{"compound": "Ta2ZrSi2C5", "space_group": "P3m1", "system": "on the lattice of Ta2TiSi2C5", "method": "OFR2", "DOS within ~0.2 eV of EF [states/eV per atom]": 0.350}
{"compound": "Cu3Au-type PdCu3", "method": "LDA", "DOS within ~0.2 eV of EF [states/eV per atom]": 0.374, "⟨vF⟩ [10⁵ m/s]": 7.042}